O vacancy with 2 Al in place of Zr and Hf beside it near the interface of orthorhombic Hf0.5Zr0.5O2(100) on amorphous SiO2, in orthorhombic Hf0.5Zr0.5O2, 0.7 Å from interface 1 by HSE06 (remark: one site in one model; shallow levels aren't counted; includes a wider rearrangement of the stack) → equilibrium defect charge state for EF at the orthorhombic Hf0.5Zr0.5O2 VBM 0.00 e, thermodynamically stable charge state at EF = E_CBM of orthorhombic Hf0.5Zr0.5O2 -2 e